- Sc4AuSeS2 (space group P2/m): HSE D(E) averaged from about 0.4 eV below to about 0.4 eV above EF 0.447 states/eV per atom
- Mo12IrNiAl2 (space group Pmm2): r2SCAN+SOC (remark: doubtful: the average over energy may be far from the value at the Fermi level itself, and can even change the other way) D(E) averaged from about 0.4 eV below to about 0.4 eV above EF 0.767 states/eV per atom